Simulation summary

1. quartz (silicon(IV) oxide) (space group No. 154), carbon in an interstitial position (Cᵢ), charge -1, spin 1/2, about C1 symmetry, nucleus: O with 2 Si at 1.60 to 1.63 Å, 2.83 Å from the atom with the most spin: PBEsol on HSE06 geometries a_iso(¹⁷O) -10.8 MHz, anisotropic part b of the ¹⁷O hyperfine interaction (A∥ = a_iso + 2b) -2.09 MHz, oxygen-17 quadrupole coupling constant (QCC) -4.72 MHz, spin density integrated over the atom's Voronoi cell 0.016 electrons
2. monoclinic HfO2 (space group P21/c), Zr on Hf's site, charge -1, spin 1/2, about C1 symmetry, nucleus: O with 3 Hf at 2.12 to 2.24 Å and 1 Zr at 2.25 Å, 2.25 Å from the atom with the most spin: HSE a_iso(¹⁷O) 0.61 MHz, anisotropic part b of the ¹⁷O hyperfine interaction (A∥ = a_iso + 2b) -5.84 MHz, spin density integrated over the atom's Voronoi cell 0.072 electrons, PAW-sphere p spin population of the atom 0.014 electrons